{"compound": "fluorinated α-Al2O3(0001), with 10.2 F per nm²", "system": "ligand transfer F* + AlCl(CH3)2 → CH3* + AlFCl(CH3), which hands CH3 to a top Al atom (originally bonded to 2 O and 2 F; already with 1 CH3 in place of as many F), 1.37 nm² cell", "method": "r2SCAN+rVV10", "remark": "the ligand ends on another atom; the starting surface has a lower form", "C-Al distance after reaction between the atoms meant to be bonded [Å]": 4.83}